r²SCAN+rVV10 and r²SCAN gives monoclinic MgBe2Te3 (space group Cc, No. 9) (remark: signs depend on the cell's orientation) a d11 of -0.2 pC/N, a d12 of -0.1 pC/N, a d13 of 0.3 pC/N, a d15 of -1.5 pC/N, a d24 of -1.6 pC/N and a d26 of 0.1 pC/N. r²SCAN+U and HSE06 gives orthorhombic Mg3FeSi2O8 (space group Pmc21, No. 26) (remark: signs depend on the cell's orientation) a d15 of -2.7 pC/N, a d24 of 0.0 pC/N, a d31 of 0.2 pC/N, a d32 of 0.1 pC/N and a d33 of -0.7 pC/N.